Simulation summary

| compound | case | theory | remark | binding energy against the free atom (positive if bound) [eV] |
|---|---|---|---|---|
| a single Sb adatom on bare InP(110) | unreacted with the surface | GGA-PBEsol | the same calculation in r2SCAN+rVV10 missed its lab check | 2.25 |